Calculated properties

An Au_Fe center in spinel FeLu2S4 (1 out of 4) was studied in r²SCAN, where its mean density of states in a window of roughly ±0.4 eV centred on EF equals 0.200 states/eV per atom, its spin polarization near EF equals -81.38 %, its total spin moment per cell equals 13 μB and its maximum atom-resolved spin moment equals 3.626 μB. Within MACE-MPA-0 (machine-learned potential), a V_Sn[0] center (site 2 of 2) in lead cadmium tin selenide PbCdSn2Se4 (space group No. 6) (32-atom supercell, elemental reference states) (remark: doubtful: it includes the strain energy of another functional's geometry) is found to have an energy of formation of 0.6 eV.